DFT-r2SCAN predicts that orthorhombic AlAu$_3$ (Immm) has a Fermi-level DOS projected onto Au 5d orbitals (per eV per Au atom) of 0.069 and a Fermi-level DOS projected onto Al 3p orbitals (per eV per Al atom) of 0.31.
DFT-r2SCAN gives hexagonal AuCu$_3$ (P6$_3$/mmc) a Fermi-level DOS projected onto Cu 3d orbitals (per eV per Cu atom) of 0.10 and a Fermi-level DOS projected onto Au 5d orbitals (per eV per Au atom) of 0.096.
DFT-r2SCAN predicts that Sc2PdSn (P21/m) has a Fermi-level DOS projected onto Sc 3d orbitals (per eV per Sc atom) of 0.40, a Fermi-level DOS projected onto Pd 4d orbitals (per eV per Pd atom) of 0.086, a Fermi-level DOS projected onto Sn 5s orbitals (per eV per Sn atom) of 0.008 and a Fermi-level DOS projected onto Sn 5p orbitals (per eV per Sn atom) of 0.087.
DFT-r2SCAN gives MnPd14Au (P4/mmm) a Fermi-level DOS projected onto Mn 3d orbitals (per eV per Mn atom) of 0.088, a Fermi-level DOS projected onto Pd 4d orbitals (per eV per Pd atom) of 1.16 and a Fermi-level DOS projected onto Au 5d orbitals (per eV per Au atom) of 0.32.
DFT-r2SCAN gives tetragonal Y$_2$La$_2$Si$_2$O (I4/mmm) a Fermi-level DOS projected onto La 5d orbitals (per eV per La atom) of 0.56, a Fermi-level DOS projected onto La 4f orbitals (per eV per La atom) of 0.081, a Fermi-level DOS projected onto Y 4d orbitals (per eV per Y atom) of 0.62, a Fermi-level DOS projected onto Si 3p orbitals (per eV per Si atom) of 0.13 and a Fermi-level DOS projected onto O 2p orbitals (per eV per O atom) of 0.028.
DFT-r2SCAN gives hexagonal Ga$_9$Rh$_2$La (P6/mmm) a Fermi-level DOS projected onto La 5d orbitals (per eV per La atom) of 0.92, a Fermi-level DOS projected onto La 4f orbitals (per eV per La atom) of 0.26, a Fermi-level DOS projected onto Rh 4d orbitals (per eV per Rh atom) of 0.44, a Fermi-level DOS projected onto Ga 4s orbitals (per eV per Ga atom) of 0.13 and a Fermi-level DOS projected onto Ga 4p orbitals (per eV per Ga atom) of 0.17.
DFT-r2SCAN predicts that orthorhombic Pt$_2$MoGe$_3$ (Pmc2$_1$) has a Fermi-level DOS projected onto Mo 4d orbitals (per eV per Mo atom) of 0.51, a Fermi-level DOS projected onto Pt 5d orbitals (per eV per Pt atom) of 0.14, a Fermi-level DOS projected onto Ge 4s orbitals (per eV per Ge atom) of 0.030 and a Fermi-level DOS projected onto Ge 4p orbitals (per eV per Ge atom) of 0.11.
r2SCAN+rVV10 gives Sc4Te4Se (C2/m) a Fermi-level DOS projected onto Sc 3d orbitals (per eV per Sc atom) of 0.84, a Fermi-level DOS projected onto Te 5s orbitals (per eV per Te atom) of 0.003, a Fermi-level DOS projected onto Te 5p orbitals (per eV per Te atom) of 0.085 and a Fermi-level DOS projected onto Se 4p orbitals (per eV per Se atom) of 0.028.
DFT-r2SCAN gives orthorhombic AuAg$_2$Sc (Pmmn) a Fermi-level DOS projected onto Sc 3d orbitals (per eV per Sc atom) of 0.74, a Fermi-level DOS projected onto Ag 4d orbitals (per eV per Ag atom) of 0.036 and a Fermi-level DOS projected onto Au 5d orbitals (per eV per Au atom) of 0.044.
DFT-r2SCAN predicts that tetragonal Ga$_5$RuMg (P4/mmm) has a Fermi-level DOS projected onto Ru 4d orbitals (per eV per Ru atom) of 0.47, a Fermi-level DOS projected onto Ga 4s orbitals (per eV per Ga atom) of 0.050 and a Fermi-level DOS projected onto Ga 4p orbitals (per eV per Ga atom) of 0.23.
DFT-r2SCAN predicts that monoclinic AgPt$_2$Mg$_8$ (C2/m) has a Fermi-level DOS projected onto Pt 5d orbitals (per eV per Pt atom) of 0.11 and a Fermi-level DOS projected onto Ag 4d orbitals (per eV per Ag atom) of 0.022.
DFT-r2SCAN predicts that cubic InCa$_6$O$_8$ (Fm$\bar{3}$m) has a Fermi-level DOS projected onto Ca 3d orbitals (per eV per Ca atom) of 0.028, a Fermi-level DOS projected onto In 5s orbitals (per eV per In atom) of 0.001, a Fermi-level DOS projected onto In 5p orbitals (per eV per In atom) of 0.006 and a Fermi-level DOS projected onto O 2p orbitals (per eV per O atom) of 0.53.
DFT-r2SCAN gives rhombohedral Nb$_3$Mg$_5$N$_8$ (R$\bar{3}$m) a Fermi-level DOS projected onto Nb 4d orbitals (per eV per Nb atom) of 0.60 and a Fermi-level DOS projected onto N 2p orbitals (per eV per N atom) of 0.097.
DFT-r2SCAN predicts that tetragonal IrFe$_4$Ti$_5$ (P4/mmm) has a Fermi-level DOS projected onto Ti 3d orbitals (per eV per Ti atom) of 0.37, a Fermi-level DOS projected onto Fe 3d orbitals (per eV per Fe atom) of 0.62 and a Fermi-level DOS projected onto Ir 5d orbitals (per eV per Ir atom) of 0.17.
DFT-r2SCAN predicts that orthorhombic Zn$_4$AuCu$_2$Pt (Pmm2) has a Fermi-level DOS projected onto Pt 5d orbitals (per eV per Pt atom) of 0.21, a Fermi-level DOS projected onto Cu 3d orbitals (per eV per Cu atom) of 0.085, a Fermi-level DOS projected onto Au 5d orbitals (per eV per Au atom) of 0.060 and a Fermi-level DOS projected onto Zn 3d orbitals (per eV per Zn atom) of 0.006.
DFT-r2SCAN gives monoclinic IrRhMg$_2$ (Cm) a Fermi-level DOS projected onto Rh 4d orbitals (per eV per Rh atom) of 0.26 and a Fermi-level DOS projected onto Ir 5d orbitals (per eV per Ir atom) of 0.27.